Calculated properties

We ran CHGNet 0.3.0 (machine-learned potential) on tetragonal CdZnO₂ (space group P4̄m2, #115) (-0.75% uniaxial deformation along [100]) and found that its average volume per atom is 14.6 Å3/atom.